First-principles data

Task: estimate the r2SCAN result for W2CuSn (P-3m1).
Answer: net moment 0.0 μB/atom